{"compound": "hexagonal Ga1 Hf2 N1", "space_group": "P63/mmc, no. 194", "method": "DFT (r2SCAN)", "a-axis plasma energy [eV]": 4.6, "plasma energy along the c axis [eV]": 4.0}